{"compound": "(101) face of alpha-cristobalite SiO2 carrying 4.9 hydroxyls per square nanometre as single silanols", "system": "C atom (in C2H5Al; bonded to 2 H and Al) of the adsorbed product of the step O-AlMe2* + H → O-AlMe(CH2)* + H2 (earlier: AlMe3 monomer binds at O-H and loses Me as CH4), coverage 0.61 per nm²", "method": "r²SCAN ΔSCF on r²SCAN+rVV10 geometries", "remark": "not checked against measurements; the product may have lower forms; about the mean of a spin-split line", "initial-state part of the C 1s shift (relative to C bonded to 3 H and Al in gaseous AlMe3) [eV]": 0.99}
{"compound": "4H-CSi", "system": "N_C-C_Si complex, 4H polytype, charge +1, on the Si site with 4 C at 1.88 to 1.89 Å and the C site with 4 Si at 1.88 to 1.90 Å, atom: C with 3 C at 1.53 Å, part of the defect", "method": "r²SCAN ΔSCF", "remark": "such values missed their lab check", "initial-state part of the C 1s shift (relative to the mean over C's sites in the perfect crystal) [eV]": 4.41}
{"compound": "Ru(0001), with a quarter layer of O in hcp hollows (2×2)", "system": "C atom (bonded to 3 H and N; one of 6 alike) of intact adsorbed SiH(NMe2)3, coverage 0.99 per nm²", "method": "r²SCAN ΔSCF on r²SCAN+rVV10 geometries", "remark": "not checked against measurements; at best metastable, as a reacted form is lower", "initial-state part of the C 1s shift (relative to C bonded to 3 H and N in gaseous SiH(NMe2)3, after adding the adsorbate-free surface's work function) [eV]": 1.81}
{"compound": "alpha-Al2O3", "space_group": "R-3c", "system": "Si_Al-C_O complex, charge -1, atom: C with 1 Si at 1.72 Å and 3 Al at 1.86 to 1.93 Å, part of the defect", "method": "r²SCAN ΔSCF", "remark": "such values missed their lab check", "initial-state part of the C 1s shift (relative to C on Al's site at charge +1) [eV]": -12.45}
{"compound": "pristine TiN(100)", "system": "C atom (bonded to 3 H and C) of intact adsorbed BuNH2, coverage 0.86 per nm²", "method": "r²SCAN ΔSCF on r²SCAN+rVV10 geometries", "remark": "not checked against measurements", "initial-state part of the C 1s shift (relative to C bonded to 3 H and C in gaseous BuNH2, after adding the adsorbate-free surface's work function) [eV]": 0.60}
{"compound": "H-terminated Si(100)-(2×1) (one H per dimer atom)", "system": "C atom (in C2H2; bonded to H and C, and to Si of the surface; one of 2 alike) of reacted C2H2 (inserted into a surface Si-Si bond), coverage 0.85 per nm²", "method": "r²SCAN ΔSCF on r²SCAN+rVV10 geometries", "remark": "not checked against measurements; other products may be lower", "initial-state part of the C 1s shift (relative to C bonded to H and C in gaseous C2H2) [eV]": 0.40}
{"compound": "bare Cu(111)", "system": "C atom (bonded to 2 H and 2 C; one of 2 alike) of intact adsorbed BuNH2, coverage 1.14 per nm²", "method": "r²SCAN ΔSCF on r²SCAN+rVV10 geometries", "remark": "not checked against measurements", "initial-state part of the C 1s shift (relative to C bonded to 2 H and 2 C in gaseous BuNH2, 1.52 and 1.52 Å from its heavy neighbours, after adding the adsorbate-free surface's work function) [eV]": 1.15}
{"compound": "half-monolayer (2×1) phase of O in triply coordinated sites on Mo(110)", "system": "C atom (in C4H9S; bonded to 2 H and 2 C; one of 2 alike) of reacted BuSH (split into C4H9S (on Mo) and H (on Mo)), coverage 0.89 per nm²", "method": "r²SCAN ΔSCF on r²SCAN+rVV10 geometries", "remark": "not checked against measurements; other products may be lower", "initial-state part of the C 1s shift (relative to C bonded to 2 H and 2 C in gaseous BuSH, 1.52 and 1.53 Å from its heavy neighbours, after adding the adsorbate-free surface's work function) [eV]": 0.60}
{"compound": "bare NiSi(010), in the setting Pnma, whose b is the shortest axis", "system": "C atom (bonded to 3 H and N; one of 4 alike) of intact adsorbed SiH2(NMe2)2, coverage 0.89 per nm²", "method": "r²SCAN ΔSCF on r²SCAN+rVV10 geometries", "remark": "not checked against measurements; the thin slab distorts; the surface is metastable, as it has a lower form", "initial-state part of the C 1s shift (relative to C bonded to 3 H and N in gaseous SiH2(NMe2)2, after adding the adsorbate-free surface's work function) [eV]": 1.41}
{"compound": "bare (0001)-oriented cobalt surface", "system": "C atom (in C2H5S; bonded to 3 H and C) of reacted EtSH (split into C2H5S (on Co) and H (on Co)), coverage 1.19 per nm²", "method": "r²SCAN ΔSCF on r²SCAN+rVV10 geometries", "remark": "not checked against measurements; other products may be lower", "initial-state part of the C 1s shift (relative to C bonded to 3 H and C in gaseous EtSH, after adding the adsorbate-free surface's work function) [eV]": 1.04}
{"compound": "bare (111)-oriented iridium surface", "system": "C atom (in C6H18N3Si; bonded to 3 H and N; C-N 1.45 Å) of reacted SiH(NMe2)3 (split into C6H18N3Si (on Ir) and H (on Ir)), coverage 0.98 per nm²", "method": "r²SCAN ΔSCF on r²SCAN+rVV10 geometries", "remark": "not checked against measurements; other products may be lower", "initial-state part of the C 1s shift (relative to C bonded to 3 H and N in gaseous SiH(NMe2)3, after adding the adsorbate-free surface's work function) [eV]": 1.72}
{"compound": "bare monoclinic HfO2(-111)", "system": "C atom (in C5HF6O2; bonded to 3 F and C; C-F 1.32 to 1.38 Å, C-C 1.53 Å) of reacted hexafluoroacetylacetone (enol) (split into C5HF6O2 (on Hf) and H (on O)), coverage 0.76 per nm²", "method": "r²SCAN ΔSCF on r²SCAN+rVV10 geometries", "remark": "not checked against measurements; other products may be lower", "initial-state part of the C 1s shift (relative to C bonded to 3 F and C in gaseous Hhfac, 1.34, 1.34, 1.34 and 1.52 Å from its heavy neighbours) [eV]": 0.38}
{"compound": "bare (010) β-Ga2O3", "system": "C atom (in C5HF6O2; bonded to O and 2 C) of reacted hexafluoroacetylacetone (enol) (split into C5HF6O2 (on Ga and O) and H (on O)), coverage 0.73 per nm²", "method": "r²SCAN ΔSCF on r²SCAN+rVV10 geometries", "remark": "not checked against measurements; the surface is metastable, as it has a lower form; other products may be lower", "initial-state part of the C 1s shift (relative to C bonded to O and 2 C in gaseous Hhfac, 1.31, 1.36 and 1.52 Å from its heavy neighbours) [eV]": 0.27}
{"compound": "pristine NiAl(110)", "system": "C atom (bonded to 3 H and Si; one of 2 alike) of intact adsorbed SiMe2(NMe2)2, coverage 1.08 per nm²", "method": "r²SCAN ΔSCF on r²SCAN+rVV10 geometries", "remark": "not checked against measurements", "initial-state part of the C 1s shift (relative to C bonded to 3 H and Si in gaseous SiMe2(NMe2)2, after adding the adsorbate-free surface's work function) [eV]": 2.01}
{"compound": "amorphous Si3N4 with 4.3 NH2 and 4.3 NH per nm²", "system": "C atom (in C2F3O2; bonded to 3 F and C) of reacted CF3COOH (split into C2F3O2 (on Si) and H (on N)), coverage 0.86 per nm²", "method": "r²SCAN ΔSCF on r²SCAN+rVV10 geometries", "remark": "not checked against measurements; one small patch, and a learned potential made the glass; the surface is metastable, as it has a lower form; other products may be lower", "initial-state part of the C 1s shift (relative to C bonded to 3 F and C in gaseous CF3COOH) [eV]": -0.86}
{"compound": "SiO2 on the polar planes of SiC (4H polytype)", "system": "C atom (bonded to 1 C at 1.30 Å and 2 Si at 1.83 Å; bonded to the added C; 6.1 Å into the 4H-SiC from the interface at the C face (000-1) of 4H-SiC) at interstitial C (charge +1; spin moment 1 μB; 5.3 Å into the 4H-SiC from the interface at the C face (000-1) of 4H-SiC) in a stack", "method": "PBEsol ΔSCF on HSE06 geometries", "remark": "atoms' shifts narrowly missed their lab check; one small model of the interface", "initial-state part of the C 1s shift (relative to the mean line inside the 4H-SiC without the defect) [eV]": 1.47}
{"compound": "amorphous InGaZnO4 with 6.9 OH groups/nm²", "system": "C atom (in CO; bonded to O, and to O and In of the surface) of reacted CO (turned into CHO2 (with OH from the slab, on In and Zn)), coverage 0.86 per nm²", "method": "r²SCAN ΔSCF on r²SCAN+rVV10 geometries", "remark": "not checked against measurements; one small patch, and a learned potential made the glass; the surface is metastable, as it has a lower form; other products may be lower", "initial-state part of the C 1s shift (relative to C bonded to O in gaseous CO) [eV]": 0.72}